First-principles data

Formula, Symmetry, Functional, Result
orthorhombic Ag5Sn3, "Cmcm, #63", r²SCAN, interband part of Im ε(ω) at a photon energy of 0.5 eV 150; interband part of Im ε(ω) at a photon energy of 0.75 eV 96; interband part of Im ε(ω) at a photon energy of 1 eV 56; interband part of Im ε(ω) at a photon energy of 1.25 eV 37; interband part of Im ε(ω) at a photon energy of 1.5 eV 31; interband part of Im ε(ω) at a photon energy of 2 eV 21
hexagonal AcMn2H6, "P6/mmm, #191", r²SCAN, computed SOC-corrected band gap 0.00 eV
cubic Co5PtS8, "F-43m, #216", r2SCAN with spin–orbit coupling, orbital moment of Pt for a-axis magnetisation 0.049 μ_B
LaRh4Cu, P-6m2, r²SCAN, shear modulus 69.6 GPa; elastic modulus (E) 184 GPa; Poisson's ratio ν 0.32; crystal density 10 g/cm^3; inverse volume compressibility 173 GPa; Ranganathan–Ostoja-Starzewski anisotropy index 0.15